Simulation summary

Task: estimate the r²SCAN+U result for Al3H4NiO8 (P-1).
Answer: atomic volume 7.5 Å³ per atom

Task: estimate the r²SCAN+U result for Mn4O5(OH)3 (Pm).
Answer: atomic volume 8.7 Å³ per atom

Task: estimate the r²SCAN result for Hf4La3N3 (P21/m).
Answer: atomic volume 19.6 Å³ per atom

Task: estimate the r²SCAN+rVV10 result for zinc tin antimonide (P-42c).
Answer: atomic volume 31.1 Å³ per atom